reaction HBr* → Br* + H* on Si/Ti-terminated C54-TiSi2(131) (axes a < b < c) / rev-vdW-DF2 (remark: this method missed its lab check; probably too high; no saddle, as the path falls straight to the products; the top lies below the separated reactants or products) / barrier along the proposed path, relative to the adsorbed reactant -0.09 eV / highest energy on the proposed pathway, relative to the vapour-phase reactant -0.77 eV
bare Rh(111), ordered monolayer of the carboxylic acid C13H10O2 (R-COOH → RCOO* + ½ H2, R = biphenyl-4-yl) / optB88-vdW on rev-vdW-DF2 geometries (remark: this kind of calculation missed its lab check) / coverage Γ of lowest E per molecule (tested at 3.22, 4.02 and 4.6) 4.60 molecules/nm²
AlN, Y–Sc defect pair (Y_Al–Sc_Al), charge -1, spin 1/2, about C1 symmetry, nucleus: N with 4 Al at 1.87 to 1.93 Å, 3.62 Å from the atom with the most spin / r2SCAN on HSE06 geometries (remark: the sign means little, as η is near 1) / ¹⁴N nuclear quadrupole coupling constant 0.13 MHz
amorphous ternary oxide containing gallium and zinc in a mole ratio of 1 to 2, Zn atom (bonded to 3 O; to 4 O without the defect; 2.35 Å from the defect) at an O vacancy holding one H (charge +1; as H on metal; the missing O was bonded to 1 Ga and 3 Zn; nearest metals Ga at 1.8 Å, Zn at 2.0 Å, Zn at 2.3 Å, Zn at 3.1 Å and Ga at 3.4 Å) / r2SCAN (remark: not checked against measurements; a learned potential made the glass; includes a lasting rearrangement of the glass; without the cell's charged background, about 0.2 eV higher per unit of positive charge; with the core hole its sign may differ) / initial-state Zn 1s core-level binding energy shift relative to the Zn average in the defect-free film 1.21 eV / initial-state Zn 1s core-level binding energy shift relative to the same atom in the defect-free structure 0.93 eV
amorphous SiO2 with 1.4 free OH per nm², reaction Si* + 4 CH3SH(g) → Si vacancy holding 4 H + Si(SCH3)4(g) at a top Si atom (originally bonded to 4 O), 1.45 nm² cell / RPBE//r2SCAN+rVV10 (remark: r2SCAN+rVV10 missed its lab check on which materials etch; a state may be metastable; another Si also takes a fifth neighbour, which the equation doesn't show; one patch of a glass that a learned potential made; the site is in a strained three-membered ring; the surface is metastable, as it has a lower form) / overall reaction energy, normalized per atom removed 0.01 eV
near-interface Si dangling bond backed by three Si, HfSiO4 on Si(001), 0.5 Å into the Si from interface 2, the lower (001) face of Si against HfSiO4, total charge -1, reaction: Si-H + H in a bond of the channel → bare Si + H2 / HSE06 (remark: one path at one site in one model; the bonds that change differ from those named; this method missed its lab check) / Ea (forward) 1.34 eV / reverse activation energy 1.00 eV / reaction energy (negative = exothermic) 0.34 eV
aqueous cleavage of the Si-H bond of Si(OH)3-H by F⁻ with NH4⁺, 3 additional explicit water molecules, 1 M preassociated etchant, associative pathway / B3LYP-D4/C-PCM (remark: this method missed its lab check) / Gibbs free energy at 25 °C of the upper point relative to the lower point (points taken from the ωB97M-V barrier) 89.4 kJ mol⁻¹
an O vacancy with added 2 H near the interface of amorphous SiO2 on amorphous InGaZnO4 (model 2), 0.4 Å into the amorphous SiO2 from interface 1 / HISS (remark: one site in one model; includes a wider rearrangement of the stack; its depth differs with its charge; not checked against measurements) / −ΔE for the capture of 2 free H atoms, with q = 0 before and after capture 4.56 eV / Eb relative to 2 free H atoms (positive if bound), EF at the CBM of a-InGaZnO4 4.56 eV